Calculated properties

| Formula | Theory | Remark | Electron barrier [eV] | Hole barrier [eV] |
|---|---|---|---|---|
| AlSb(100) [F$\bar{4}$3m] covered by Co(0001) [P6$_{3}$/mmc], lattice match 4 | r2SCAN+rVV10 with HSE06 band edges | this method failed a lab check: a barrier's change between two metals on one substrate | 1.17 | 0.381 |